VHfCN [No. 123] / GGA-PBEsol / elastic constant C12: 192.2 GPa / elastic constant C13: 116.0 GPa / elastic constant C33: 717.4 GPa / elastic constant C44: 173.1 GPa / Poisson's ratio (Hill average): 0.224 / longitudinal speed of sound in a polycrystal: 7.236 km/s
Au2Cu2In3Sn [No. 25], -0.5% biaxial strain in the (001) plane / r2SCAN meta-GGA / volume: 19.4 Å³/atom
Ge7Si3 [No. 160], -1.5% biaxial strain in the (0001) plane / GFN1-xTB (tight binding) / volume: 23.1 Å³/atom
In2NAs [No. 160], -3% biaxial strain in the (0001) plane / GGA-PBE (remark: doubtful) / mean Fermi velocity: 3.642 10⁵ m/s
BiSbS3, freestanding sheet / HSE06@PBE / calculated smallest direct gap: 1.685 eV
ZrTiN2 [No. 187], started as P-6m2 / SCAN / density of states within about 0.2 eV of the Fermi level: 0.277 states/eV per atom
YLuSi2O7 [No. 5], at 6 GPa / PET-OMat-S (machine-learned potential) / volume: 12.5 Å³/atom
α-lithium aluminum oxide, -1.5% uniaxial strain along [0001], other dimensions held / HSE06@PBE / calculated smallest direct gap: 8.223 eV
ruthenium diselenide (RuSe2) [No. 194] / DFT-LDA / density of states within about 0.2 eV of the Fermi level: 0.953 states/eV per atom / energy relative to the pyrite structure: 379.7 meV/atom
CaGa2P2 [No. 194] / GGA-PBE / elastic constant C33: 121.0 GPa / elastic constant C44: 43.59 GPa / Poisson's ratio (Hill average): 0.204 / longitudinal speed of sound in a polycrystal: 5.794 km/s / transverse speed of sound in a polycrystal: 3.532 km/s / elastic Debye temperature: 418.1 K
Li2Sc2SiGe3O12 [No. 1] / MACE-MPA-0 (machine-learned potential) / shear modulus (Hill average): 43.07 GPa / Young's modulus (Hill average): 113.2 GPa / Poisson's ratio (Hill average): 0.314 / longitudinal speed of sound in a polycrystal: 6.589 km/s / transverse speed of sound in a polycrystal: 3.431 km/s / elastic Debye temperature: 495.2 K
Ta3Nb2Ru5 [P4/mmm] / PET-MAD-S 1.6 (machine-learned potential) (remark: doubtful: it relaxed to a cell whose proportions differ from the given one's by over 8%) / formation energy: -0.31 eV/atom